Simulation summary

vdW-DF-cx gives RbCdCO$_{3}$H in P$\bar{6}$m2, No. 187 (on the lattice of KCdCO3H) (remark: doubtful) a hole mass (harmonic mean over directions) of 3.917 m_e.
DFT (PBEsol) predicts that beta-BaCu$_{2}$S$_{2}$ (+0.75% uniaxial strain along [110]) has a calculated band gap of 0.33 eV. Experimentally, unstrained BaCu2S2 (phase not stated) has a band gap of 2.3 eV.
RPA@PBEsol gives TiFeNiGa in F-43m (remark: not the ground state; doubtful: it includes the strain energy of another functional's geometry) an energy of formation of -0.43 eV per atom.
rev-vdW-DF2 predicts that Pd$_{2}$S$_{6}$Sn in C2/m, No. 12 (on the lattice of Pd2GeS6) has a calculated smallest direct gap of 0.821 eV.